First-principles data

PtK2H2F8 in P21/c by r2SCAN -> computed least direct gap 3.01 eV, computed band gap with spin-orbit coupling 2.84 eV
V2PuK3O8 in C2/m by r2SCAN+U -> computed least direct gap 1.36 eV, computed band gap with spin-orbit coupling 0.95 eV
YKSe2 in R-3m by HSE06 -> computed least direct gap 3.67 eV, computed band gap with spin-orbit coupling 2.62 eV, computed least direct gap with spin-orbit coupling 3.57 eV
UTlH2Br8 in P-1 by HSE06 -> computed least direct gap 2.70 eV
C19H14N2 in P-1 by HSE06 -> computed least direct gap 3.48 eV, computed band gap with spin-orbit coupling 3.41 eV
LaSb3Se6 in P21/m by r2SCAN+rVV10 -> computed least direct gap 0.97 eV, computed band gap with spin-orbit coupling 0.80 eV
BaLaCuO5B in P4bm by HSE06 -> computed least direct gap 3.53 eV
PbThTe3 in P21/m by r2SCAN+rVV10 -> computed least direct gap 0.92 eV, computed band gap with spin-orbit coupling 0.64 eV
PuBe2KCl8 in R-3 by r2SCAN+rVV10 -> computed least direct gap 1.02 eV, computed band gap with spin-orbit coupling 0.90 eV
TaZnAcO5 in C2/c by r2SCAN -> computed least direct gap 4.01 eV, computed band gap with spin-orbit coupling 3.92 eV
URaAs2 in R-3m by HSE06 -> computed least direct gap 0.63 eV
β-SrGeP2O8 by GW (G0W0@r2SCAN) -> computed least direct gap 8.19 eV, quasiparticle weight at valence top 0.81, quasiparticle weight at conduction bottom 0.85, computed band gap with spin-orbit coupling 7.97 eV, computed least direct gap with spin-orbit coupling 8.19 eV
tavorite-type Fe(SO4)(OH) in C2/c by HSE06 -> computed least direct gap 3.86 eV
Ca3F7 in C2/m by HSE06 -> computed least direct gap 3.21 eV
C4H3Cl2NS in P21/c by HSE06 -> computed least direct gap 4.11 eV, computed band gap with spin-orbit coupling 4.11 eV
MnMgKCl5 in C2/c by HSE06 -> computed least direct gap 5.73 eV